Simulation summary

Q: What does LDA give for monoclinic HfO<sub>2</sub>, space group P21/c, doped with gadolinium (6.25% of cation sites) and containing 1.56% compensating oxygen vacancies (epitaxially strained to the (001) plane of the polar phase at +2% biaxial strain, in its own lowest-energy orientation, single Hf<sub>30</sub>Gd<sub>2</sub>O<sub>63</sub> SQS) (remark: not checked against measurements)?
A: The total energy relative to the ferroelectric orthorhombic (Pca2_1) film is -67.6 meV per formula unit.